Calculated properties

When Cl at the Al position in cubic PtAl$_{2}$ (Fm$\bar{3}$m, No. 225) is calculated with r²SCAN (remark: not checked against measurements), the defect formation energy relative to the lowest-energy Cl site at the Pt-rich limit where a native defect becomes spontaneous is 0.87 eV.